Task: estimate the r2SCAN result for the gallium–carbon complex (Ga<sub>As</sub>–C<sub>As</sub>) in zinc blende gallium(III) arsenide (space group F-43m, #216) (charge +1, Cs symmetry, local vibrational mode: the highest of 3) (remark: the structure may be metastable in r2SCAN; the ground state's spin is unsure).
Answer: harmonic vibrational frequency shift on substituting ¹³C for the defect's ¹²C -21.1 cm^-1

Q: What does r2SCAN give for Fe on Ga's site next to interstitial Li in wurtzite GaN (space group P63mc) (charge 0, Cs symmetry, local vibrational mode: the 5th highest of 6, mostly of atoms other than the defect's Li, in a phonon gap) (remark: its lab check passed, but had no case like this)?
A: The harmonic frequency shift on replacing the defect's ⁷Li with ⁶Li is 0.3 cm^-1.

Q: What does r2SCAN give for the zinc–nitrogen complex (Zn<sub>In</sub>–N<sub>O</sub>) in c-indium sesquioxide (charge +2, C1 symmetry, local vibrational mode: the only one, mainly a stretch of O-N) (remark: its lab check passed, but had no case like this)?
A: The harmonic ¹⁴N → ¹⁵N isotope shift for the defect N atom is -24.7 cm^-1 and the harmonic wavenumber shift Δν for ¹⁸O-for-¹⁶O substitution at one oxygen atom 1.26 Å from the defect's nitrogen is -36.4 cm^-1.

Q: What does r2SCAN give for the scandium–boron complex (Sc<sub>Al</sub>–B<sub>Al</sub>) in wurtzite aluminium nitride (charge +1, Cs symmetry, local vibrational mode: the 2nd highest of 2)?
A: The ¹¹B→¹⁰B isotope shift of the harmonic frequency for the defect's B atom is 28.0 cm^-1.

Task: estimate the r2SCAN result for interstitial H next to interstitial H in rhombohedral LaAlO3 (space group R-3c) (charge 0, Ci symmetry, local vibrational mode: the 3rd highest of 5, mainly a rattling of the whole H2 molecule).
Answer: harmonic isotopic wavenumber shift for H → D substitution at both H sites of the defect -398.9 cm^-1 and harmonic H/D frequency ratio with both H atoms of the defect replaced by D 1.404

Q: What does r2SCAN give for N on O's site next to Si on La's site in hexagonal La2O3 (space group P-3m1) (charge +2, at a 4-fold site of O, C1 symmetry, local vibrational mode: the 5th highest of 5, shared by the defect's N and Si) (remark: its lab check passed, but had no case like this)?
A: The Δω<sub>harm</sub> (²⁸Si→³⁰Si at defect Si) is -3.2 cm^-1, the harmonic ¹⁴N → ¹⁵N isotope shift for the defect N atom is -11.4 cm^-1 and the harmonic wavenumber shift Δν for ¹⁸O-for-¹⁶O substitution at one oxygen atom 1.53 Å from the defect's nitrogen is -10.9 cm^-1.

Q: What does r2SCAN give for vanadium at the silicon position complexed with magnesium at the silicon position in 4H-carborundum (4H polytype, charge +1, Cs symmetry, local vibrational mode: the 3rd highest of 4, mostly of atoms other than the defect's Mg, in a phonon gap) (remark: its lab check passed, but had no case like this)?
A: The harmonic wavenumber shift on replacing ¹²C with ¹³C at a neighboring site 2.15 Å from the defect Mg atom is -4.9 cm^-1.

Task: estimate the r2SCAN result for the silicon–aluminum complex (Si<sub>Y</sub>–Al<sub>Y</sub>) in cubic yttrium(III) oxide (space group Ia-3, #206) (charge +1, C1 symmetry, local vibrational mode: the highest of 5, mainly a stretch of O-Si) (remark: its lab check passed, but had no case like this).
Answer: Δω<sub>harm</sub> (²⁸Si→³⁰Si at defect Si) -12.2 cm^-1 and harmonic wavenumber shift Δν for ¹⁸O-for-¹⁶O substitution at one oxygen atom 1.66 Å from the defect's silicon -19.3 cm^-1

Task: estimate the r2SCAN result for the silicon–nitrogen complex (Si<sub>Hf</sub>–N<sub>O</sub>) in o-hafnium dioxide (space group Pca2<sub>1</sub>, #29) (charge +3, at a 3-fold site of O, C1 symmetry, local vibrational mode: the 2nd highest of 2) (remark: its lab check passed, but had no case like this).
Answer: Δω<sub>harm</sub> (²⁸Si→³⁰Si at defect Si) -8.8 cm^-1 and harmonic wavenumber shift Δν for ¹⁸O-for-¹⁶O substitution at one oxygen atom 1.69 Å from the defect's silicon -16.9 cm^-1

Task: estimate the r2SCAN result for the hydrogen–carbon complex (H<sub>i</sub>–C<sub>As</sub>) in cubic aluminium arsenide (charge 0, C3v symmetry, local vibrational mode: the 7th highest of 9, in a phonon gap) (remark: its lab check passed, but had no case like this).
Answer: harmonic vibrational frequency shift on substituting ¹³C for the defect's ¹²C -2.5 cm^-1

Task: estimate the r2SCAN result for N on O's site next to interstitial H in rutile SnO2 (space group P42/mnm) (charge 0, Cs symmetry, local vibrational mode: the 3rd highest of 4, a bend or wag of H across its bond to N).
Answer: harmonic ¹⁴N → ¹⁵N isotope shift for the defect N atom -3.1 cm^-1

Q: What does r2SCAN give for the hydrogen–hydrogen complex (H<sub>i</sub>–H<sub>i</sub>) in zinc blende indium(III) phosphide (charge 0, D2d symmetry, local vibrational mode: the 3rd highest of 3, mainly a rattling of the whole H2 molecule)?
A: The harmonic isotopic wavenumber shift for H → D substitution at both H sites of the defect is -151.7 cm^-1 and the harmonic H/D frequency ratio with both H atoms of the defect replaced by D is 1.380.